Calculated properties

crystal & symmetry & theory & result \\
\hline
Sr$_{3}$SbBO$_{3}$ & P6$_{3}$/mmc, No. 194 & DFT (r2SCAN) & minimum directional electron effective mass 0.69 m₀; effective electron mass m$_{n}$* in the direction of largest mass 1.75 m₀; m*$_{DOS}$,e 1.95 m₀; energy separation to the next conduction band at the CBM 0.22 eV; smallest splitting between the lowest and next conduction bands near the conduction band minimum 0.03 eV; magnitude of the exchange splitting of the conduction band edge 0.00 eV \\
disodium hexachlorostannate (Na$_{2}$SnCl$_{6}$) & R3, No. 146 & DFT (r2SCAN) & minimum directional electron effective mass 1.02 m₀; effective electron mass m$_{n}$* in the direction of largest mass 1.58 m₀; m*$_{DOS}$,e 1.21 m₀; energy separation to the next conduction band at the CBM 3.44 eV; smallest splitting between the lowest and next conduction bands near the conduction band minimum 3.39 eV; hole effective mass in the lightest direction 15.28 m₀ \\
Pb2Cd(PO4)2 & C2/c & r²SCAN+rVV10 & minimum directional electron effective mass 0.99 m₀; effective electron mass m$_{n}$* in the direction of largest mass 5.38 m₀; m*$_{DOS}$,e 3.68 m₀; energy separation to the next conduction band at the CBM 0.46 eV; smallest splitting between the lowest and next conduction bands near the conduction band minimum 0.15 eV; magnitude of the exchange splitting of the conduction band edge 0.00 eV \\